According to HSE06+D3, Bi5SbS4Te5 [P3m1] has a unit-cell edge length a of 4.192 angstrom, a c lattice constant of 30.02 angstrom, a volumetric mass density of 7.026 g/cm3, an average nearest-neighbor distance of 2.915 angstrom, a smallest first-neighbour distance of tellurium of 2.955 angstrom and a first-shell Te bond distance (max.) of 3.233 angstrom.